| formula | space group | case | theory | remark | result |
|---|---|---|---|---|---|
| SiO₂-covered 4H-SiC(1-100) | - | Si atom (bonded to 4 O at 1.58 to 1.84 Å; 3.2 Å from the defect's centre; 5.9 Å into the amorphous SiO2 from the other interface) at an O vacancy (charge +2; 4.6 Å into the amorphous SiO2 from the interface) in a stack | r²SCAN ΔSCF on HSE06 geometries | atoms' shifts narrowly missed their lab check; one small model of the interface; atoms move off their sites; a final state kept from drawing electrons into an empty level; the frozen core made Si's shifts 12% too large in test molecules; not converged with the cell's size | XPS binding-energy shift of Si 2p from the same atom's defect-free value 1.56 eV |
| zinc-blende gallium phosphide | F-43m | sulfur incorporated on the phosphorus sublattice adjacent to zinc incorporated on the gallium sublattice (S_P–Zn_Ga), lowest-energy structure taken separately for each charge | hybrid DFT (HSE06) | not checked against measurements | ΔEf (q = 0) at a hydrostatic volume change ΔV/V0 = -1.5% 2 meV; ΔEf (q = 0) at a hydrostatic volume change ΔV/V0 = +1.5% -4 meV; formation energy relative to the unstrained crystal at -2% biaxial strain in the (001) plane, most stable orientation, defect charge 0 -5 meV; formation energy relative to the unstrained crystal at +2% biaxial strain in the (001) plane, most stable orientation, defect charge 0 -14 meV; change in defect formation energy at -1% strain under uniaxial stress along [110] for charge state 0, most favorable orientation -1 meV; change in defect formation energy at +1% strain under uniaxial stress along [110] for charge state 0, most favorable orientation -3 meV |
| vitreous MgSiO₃ | - | reaction Mg-O + H2 → Mg-H + H-O of one molecule with one Mg-O bond, at one representative 1.99 Å Mg–O bond, attacked Mg coordinated by 5 O, leaving O by 1 Si and 2 Mg at 121° and 145° to that bond | PBE0-D3(BJ) on r²SCAN+rVV10 geometries | a learned potential made the glass; the attacked bond doesn't fully break; a higher saddle may lie on the way | calculated Γ-point band gap of the cell at the transition state 5.28 eV |
| gas-phase dissociative ionization e⁻ + TiCp(OMe) → Ti(OMe) + Cp⁺ + 2 e⁻ | - | - | CCSD(T)//ωB97X-D3(BJ) | not checked against measurements; a ground state's spin is unsure | 0 K thermochemical threshold energy 13.29 eV |
| interstitial H close to the interface of Al₂O₃ on the As-terminated (001) surface of GaAs | - | 4.4 Å into the amorphous Al2O3 from interface 1, the upper As-terminated (001) face of GaAs against Al2O3, bonded to 1 O at charge +1, bonded to 1 Al at charge -1 | DFT (r2SCAN) | one site in one model; one charge is only metastable; its depth differs with its charge; the same calculation in HSE06 missed its lab check | Fermi level position above the GaAs VBM where the stable charge state changes between +1 and -1 -0.11 eV |
| Q³ α-cristobalite SiO₂(101) surface (4.9 SiOH nm⁻²) | - | band of the skeletal bend at N bonded to two C and Hf (mixed with the Hf-N stretch of N bonded to two C and Hf; rock of CH3 bonded to N; one mode per cell) at the reacting site after the step O-H* + HfCp(NMe2)3 → O-Hf(NMe2)3* + CpH, cell covering 1.6 square nanometres | r²SCAN+rVV10 | the product may have lower forms | contrib. of named motion to band 39 % |
| wurtzite GaN with Be on 25% of the cation sites and Ge on 25% of the cation sites | - | stress-free, one quasi-random Ga24Be12Ge12N48 cell, single domain | DFT (PBEsol) | not checked against measurements | stiffness tensor element c11 353 GPa; stiffness tensor element c12 116 GPa; stiffness tensor element c13 86 GPa; stiffness tensor element c33 391 GPa; stiffness tensor element c44 100 GPa |
| fluorine interstitial (F_i) in amorphous In-Ga oxide with In:Ga = 1:2 | - | - | hybrid DFT (HSE06) | a learned potential made the glass; not checked against measurements; a lower hop is often missed; one hop doesn't show how mobile it is | σ(Ea) over sites, lowest single hop of F, q = -1 0.40 eV |